Computed values

r2SCAN-D4//ωB97X-D3(BJ) gives ion-pair dissociation of gaseous LaH into La⁺ and H⁻ by electron impact (remark: not checked against measurements; an atom's spin-orbit lowering may be too small) a thermodynamic energy threshold E_thr at 0 K of 7.48 eV.
B2GP-PLYP-D3(BJ)//ωB97X-D3(BJ) gives the gas-phase dissociative ionization e⁻ + NiHF → NiH + F⁺ + 2 e⁻ (remark: not checked against measurements; spin-contaminated) a thermodynamic energy threshold E_thr at 0 K of 22.11 eV.
B2GP-PLYP-D3(BJ)//ωB97X-D3(BJ) predicts that the gas-phase dissociative ionization e⁻ + AlCl2(NEt2) → AlCl2⁺ + NEt2 + 2 e⁻ (remark: not checked against measurements) has a thermodynamic energy threshold E_thr at 0 K of 11.80 eV.
CCSD(T)//ωB97X-D3(BJ) predicts that the gas-phase dissociative electron attachment e⁻ + PtO → Pt⁻ + O (remark: not checked against measurements; some of this molecule's thresholds have a large triples correction; includes a large, rough spin-orbit shift) has a thermodynamic energy threshold E_thr at 0 K of 1.91 eV.
CCSD(T)//ωB97X-D3(BJ) gives the gas-phase dissociative electron attachment e⁻ + PH2(NEt2) → PH2 + NEt2⁻ (remark: not checked against measurements) a thermodynamic energy threshold E_thr at 0 K of 2.02 eV.
PBE0-D3(BJ)//ωB97X-D3(BJ) gives the gas-phase DEA reaction CHI3 + e⁻ → CHI2 + I⁻ (remark: not checked against measurements) a thermodynamic energy threshold E_thr at 0 K of -1.12 eV.
CCSD(T)//ωB97X-D3(BJ) predicts that O atom elimination from SeO2Br upon gas-phase electron capture to leave the SeOBr⁻ anion (remark: not checked against measurements; a ground state's spin is unsure) has a thermodynamic energy threshold E_thr at 0 K of 0.26 eV.
B2GP-PLYP-D3(BJ)//ωB97X-D3(BJ) gives the gas-phase dissociative electron attachment e⁻ + ZnEt2(NH3) → ZnEt(NH3) + C2H5⁻ (remark: not checked against measurements) a thermodynamic energy threshold E_thr at 0 K of 3.17 eV.
CCSD(T)//ωB97X-D3(BJ) predicts that Br atom elimination from TaCl2Br2 upon gas-phase electron capture to leave the TaCl2Br⁻ anion (remark: not checked against measurements) has a thermodynamic energy threshold E_thr at 0 K of 2.21 eV.
r2SCAN-D4//ωB97X-D3(BJ) predicts that the appearance of F⁺ from gaseous SiF3(NCO) under electron impact (co-products: SiF2(NCO) + 2 e⁻) (remark: not checked against measurements) has a thermodynamic energy threshold E_thr at 0 K of 24.35 eV.
r2SCAN-D4//ωB97X-D3(BJ) gives the gas-phase ion-pair formation e⁻ + Sb(NMe2) → Sb⁻ + NMe2⁺ + e⁻ (remark: not checked against measurements; a ground state's spin is unsure; the ion is taken intact, though it has a lower isomer) a thermodynamic energy threshold E_thr at 0 K of 9.31 eV.
r2SCAN-D4//ωB97X-D3(BJ) gives the gas-phase dissociative ionization e⁻ + CoCp(CO) → CoCp⁺ + CO + 2 e⁻ (remark: not checked against measurements) a thermodynamic energy threshold E_thr at 0 K of 9.32 eV.
ωB97M-V//ωB97X-D3(BJ) gives neutral loss of NH2 on electron ionization of gaseous SnF(NH2) (products: SnF⁺ + NH2 + 2 e⁻) (remark: not checked against measurements) a thermodynamic energy threshold E_thr at 0 K of 10.56 eV.
ωB97M-V//ωB97X-D3(BJ) predicts that the gas-phase dissociative electron attachment e⁻ + Hf(MeCp)(NMe2)2 → Hf(MeCp)(NMe2) + NMe2⁻ (remark: not checked against measurements; a ground state's spin is unsure; spin-contaminated) has a thermodynamic energy threshold E_thr at 0 K of 3.41 eV.
ωB97M-V//ωB97X-D3(BJ) gives Br atom elimination from AlBrI2 upon gas-phase electron capture to leave the AlI2⁻ anion (remark: not checked against measurements) a thermodynamic energy threshold E_thr at 0 K of 1.34 eV.
CCSD(T)//ωB97X-D3(BJ) gives the gas-phase ion-pair formation e⁻ + Mn(EtCp) → Mn⁺ + EtCp⁻ + e⁻ (remark: not checked against measurements) a thermodynamic energy threshold E_thr at 0 K of 8.17 eV.
PBE0-D3(BJ)//ωB97X-D3(BJ) predicts that LaCl2⁺ formation from gas-phase LaCl2Br (e⁻ + LaCl2Br → LaCl2⁺ + Br + 2e⁻) (remark: not checked against measurements) has a thermodynamic energy threshold E_thr at 0 K of 10.56 eV.
CCSD(T)//ωB97X-D3(BJ) predicts that the gas-phase ion-pair formation e⁻ + SiH3(OiPr) → SiH2(OiPr)⁺ + H⁻ + e⁻ (remark: not checked against measurements) has a thermodynamic energy threshold E_thr at 0 K of 9.97 eV.
B2GP-PLYP-D3(BJ)//ωB97X-D3(BJ) gives O atom elimination from NbOF3 upon gas-phase electron capture to leave the NbF3⁻ anion (remark: not checked against measurements; a ground state's spin is unsure) a thermodynamic energy threshold E_thr at 0 K of 6.87 eV.
CCSD(T)//ωB97X-D3(BJ) predicts that the gas-phase dissociative electron attachment e⁻ + FeF2(CO) → FeF(CO) + F⁻ (remark: not checked against measurements) has a thermodynamic energy threshold E_thr at 0 K of 1.66 eV.
CCSD(T)//ωB97X-D3(BJ) gives the reaction CHF=CH(g) + e⁻ → CHFC(g) + H⁺(g) + 2e⁻ (parent molecule: 2-fluorovinyl radical) (remark: not checked against measurements) a thermodynamic energy threshold E_thr at 0 K of 17.60 eV.
r2SCAN-D4//ωB97X-D3(BJ) gives the appearance of F⁺ from gaseous MoF2Cl2 under electron impact (co-products: MoFCl2 + 2 e⁻) (remark: not checked against measurements) a thermodynamic energy threshold E_thr at 0 K of 22.35 eV.
ωB97M-V//ωB97X-D3(BJ) gives neutral loss of SH on electron ionization of gaseous Bi(SH)2 (products: Bi(SH)⁺ + SH + 2 e⁻) (remark: not checked against measurements) a thermodynamic energy threshold E_thr at 0 K of 9.76 eV.
CCSD(T)//ωB97X-D3(BJ) gives the gas-phase dissociative electron attachment e⁻ + ZnMe(SMe) → Zn(SMe)⁻ + CH3 (remark: not checked against measurements) a thermodynamic energy threshold E_thr at 0 K of 1.48 eV.